At the r2SCAN + spin-orbit coupling level, trigonal AgInGa$_{2}$Br$_{8}$ in P$\bar{3}$, No. 147 shows a valence spin splitting of 0.00 meV, a valence spin splitting coefficient α of 0.00 eV Å, a conduction spin splitting of 0.00 meV and a conduction spin splitting coefficient α of 0.00 eV Å.
According to r2SCAN + spin-orbit coupling, Tl4O3 in P21/m has a valence spin splitting of 0.00 meV, a valence spin splitting coefficient α of 0.00 eV Å, a conduction spin splitting of 0.00 meV and a conduction spin splitting coefficient α of 0.00 eV Å.
At the r2SCAN + spin-orbit coupling level, trigonal Cs$_{3}$Pb$_{2}$SnCl$_{9}$ in P$\bar{3}$m1, No. 164 shows a valence spin splitting of 0.00 meV, a valence spin splitting coefficient α of 0.00 eV Å, a conduction split off energy of 1.34 eV, a conduction spin splitting of 0.00 meV and a conduction spin splitting coefficient α of 0.00 eV Å.
At the r2SCAN + spin-orbit coupling level, tetragonal Cs$_{2}$RbIn$_{9}$ in I$\bar{4}$m2, No. 119 shows a valence spin splitting of 55 meV and a conduction spin splitting of 21 meV.
According to r2SCAN + spin-orbit coupling, KLuW2O8 in C2/c has a valence spin splitting of 0.00 meV, a valence spin splitting coefficient α of 0.00 eV Å, a conduction spin splitting of 0.00 meV and a conduction spin splitting coefficient α of 0.00 eV Å.
At the r2SCAN + spin-orbit coupling level, tetragonal CaAu$_{2}$O$_{4}$ in I4$_{1}$/a, No. 88 shows a valence spin splitting of 0.00 meV, a valence spin splitting coefficient α of 0.00 eV Å, a conduction spin splitting of 0.00 meV and a conduction spin splitting coefficient α of 0.00 eV Å.
According to r2SCAN + spin-orbit coupling, orthorhombic ordered K$_{0.75}$Na$_{0.25}$H in Cmmm, No. 65 has a valence spin splitting of 0.00 meV, a valence spin splitting coefficient α of 0.00 eV Å, a conduction spin splitting of 0.00 meV and a conduction spin splitting coefficient α of 0.00 eV Å.
At the r2SCAN + spin-orbit coupling level, CsPF6 in R-3m shows a valence spin splitting of 0.00 meV, a valence spin splitting coefficient α of 0.00 eV Å, a conduction spin splitting of 0.00 meV and a conduction spin splitting coefficient α of 0.00 eV Å.
According to r2SCAN + spin-orbit coupling, cubic K$_{2}$PbUO$_{6}$ in Fm$\bar{3}$m, No. 225 has a valence spin splitting of 0.00 meV, a valence spin splitting coefficient α of 0.00 eV Å, a conduction spin splitting of 0.00 meV and a conduction spin splitting coefficient α of 0.00 eV Å.
At the r2SCAN + spin-orbit coupling level, orthorhombic BaAg$_{4}$Se$_{3}$ in Cmcm, No. 63 shows a valence spin splitting of 0.00 meV, a valence spin splitting coefficient α of 0.00 eV Å, a conduction spin splitting of 0.00 meV and a conduction spin splitting coefficient α of 0.00 eV Å.
According to r2SCAN + spin-orbit coupling, monoclinic NaHg$_{2}$GaF$_{8}$ in P2/m, No. 10 has a valence spin splitting of 0.00 meV, a valence spin splitting coefficient α of 0.00 eV Å, a conduction spin splitting of 0.00 meV and a conduction spin splitting coefficient α of 0.00 eV Å.
At the r2SCAN + spin-orbit coupling level, A-type Y2O3 in P-3m1 shows a valence spin splitting of 0.00 meV, a valence spin splitting coefficient α of 0.00 eV Å, a conduction spin splitting of 0.00 meV and a conduction spin splitting coefficient α of 0.00 eV Å.
According to r2SCAN + spin-orbit coupling, monoclinic GeRuTe in P2$_{1}$/c, No. 14 has a valence spin splitting of 0.00 meV, a valence spin splitting coefficient α of 0.00 eV Å, a conduction spin splitting of 0.00 meV and a conduction spin splitting coefficient α of 0.00 eV Å.
At the r2SCAN + spin-orbit coupling level, orthorhombic ordered Mg$_{0.75}$Cd$_{0.25}$O in Pmmm, No. 47 shows a valence spin splitting of 0.00 meV, a valence spin splitting coefficient α of 0.00 eV Å, a conduction spin splitting of 0.00 meV and a conduction spin splitting coefficient α of 0.00 eV Å.
According to r2SCAN + spin-orbit coupling, monoclinic Na(H$_{3}$PO$_{4}$)(H$_{2}$PO$_{4}$) (sodium pentahydrogen bis(phosphate)) in P2$_{1}$/c, No. 14 has a valence spin splitting of 0.00 meV, a valence spin splitting coefficient α of 0.00 eV Å, a conduction spin splitting of 0.00 meV and a conduction spin splitting coefficient α of 0.00 eV Å.
At the r2SCAN + spin-orbit coupling level, C12H33F12N6NaO12Si2 in P-1 shows a valence spin splitting of 0.00 meV, a valence spin splitting coefficient α of 0.00 eV Å, a conduction spin splitting of 0.00 meV and a conduction spin splitting coefficient α of 0.00 eV Å.
According to r2SCAN + spin-orbit coupling, monoclinic BaAgNbSe$_{4}$ in P2$_{1}$/m, No. 11 has a valence spin splitting of 0.00 meV, a valence spin splitting coefficient α of 0.00 eV Å, a conduction spin splitting of 0.00 meV and a conduction spin splitting coefficient α of 0.00 eV Å.
According to r2SCAN + spin-orbit coupling, trigonal SrBiNpO$_{6}$ in P$\bar{3}$1c, No. 163 has a valence spin splitting of 0.00 meV, a valence spin splitting coefficient α of 0.00 eV Å, a conduction spin splitting of 0.00 meV and a conduction spin splitting coefficient α of 0.00 eV Å.
At the r2SCAN + spin-orbit coupling level, trigonal K$_{3}$Na(SeO$_{3}$)$_{2}$ in P$\bar{3}$m1, No. 164 shows a valence spin splitting of 0.00 meV, a valence spin splitting coefficient α of 0.00 eV Å, a conduction spin splitting of 0.00 meV and a conduction spin splitting coefficient α of 0.00 eV Å.
At the r2SCAN + spin-orbit coupling level, triclinic C$_{24}$H$_{26}$N$_{8}$ in P$\bar{1}$, No. 2 shows a valence spin splitting of 0.00 meV, a valence spin splitting coefficient α of 0.00 eV Å, a conduction spin splitting of 0.00 meV and a conduction spin splitting coefficient α of 0.00 eV Å.
According to r2SCAN + spin-orbit coupling, monoclinic CsAgHfS$_{3}$ in P2$_{1}$/m, No. 11 has a valence spin splitting of 0.00 meV, a valence spin splitting coefficient α of 0.00 eV Å, a conduction spin splitting of 0.00 meV and a conduction spin splitting coefficient α of 0.00 eV Å.
According to r2SCAN + spin-orbit coupling, orthorhombic ordered Ba$_{0.5}$Sr$_{1.5}$Ge in Pmc2$_{1}$, No. 26 has a valence spin splitting of 1 meV, a valence spin splitting coefficient α of 0.18 eV Å, a conduction spin splitting of 0.00 meV and a conduction spin splitting coefficient α of 0.12 eV Å.
According to r2SCAN + spin-orbit coupling, triclinic C$_{15}$H$_{11}$ClLiN$_{3}$O$_{4}$ in P$\bar{1}$, No. 2 has a valence spin splitting of 0.00 meV, a valence spin splitting coefficient α of 0.00 eV Å, a conduction spin splitting of 0.00 meV and a conduction spin splitting coefficient α of 0.00 eV Å.
At the r2SCAN + spin-orbit coupling level, orthorhombic Ba$_{2}$OSe in Pnma, No. 62 shows a valence spin splitting of 0.00 meV, a valence spin splitting coefficient α of 0.00 eV Å, a conduction spin splitting of 0.00 meV and a conduction spin splitting coefficient α of 0.00 eV Å.